Within r2SCAN shifted to the HSE06 gap, Rb3Mg2H7 [I4/mmm] is found to have a direct absorption onset at α = 1 μm⁻¹ of 4.71 eV, a calculated absorption edge offset above Eg of 0.46 eV, a direct absorption onset at α = 10 μm⁻¹ of 5.06 eV, an absorption coefficient at 589 nm from direct transitions of 0.00 per μm and a theoretical maximum power conversion efficiency of a 0.5 μm thick solar cell from direct absorption of 0.0 %.

Cu₃Mg₂Y₃ [P6₃/mcm] was studied in r2SCAN, where its maximum ρλ over the transport axes equals 25.7 ×10⁻¹⁶ Ω m² and its transport spin polarization equals 2 %.

Sm2OS2 [P21/c] was studied in r2SCAN, where its shear modulus equals 43.2 GPa, its Young's modulus equals 112 GPa, its Poisson coefficient equals 0.30, its crystal density equals 6.13 g/cm3, its modulus of hydrostatic compression equals 92.2 GPa and its elastic anisotropy index Aᵁ equals 0.22.

K2TlInI4 [P2/m] was studied in r2SCAN, where its Eg (r2SCAN, no SOC) equals 2.94 eV.

Within r2SCAN, Cr₄Mo₃V [Pmmm] is found to have a site-resolved magnetic moment (V) of -1.16 μB.

WZrBa₂O₆ [I4/mmm] was studied in r2SCAN+U, where its enthalpy of formation equals -3.15 eV/atom.

Within r2SCAN, PaTc2Ga [P4/mmm] is found to have a maximum ρλ over the transport axes of 7.58 ×10⁻¹⁶ Ω m².

Within r2SCAN, Al₅Ta₄ [I4/mmm] is found to have an ε1 at 633 nm of 2.3 and an absorptive part ε2 of the complex permittivity for 633 nm light of 17.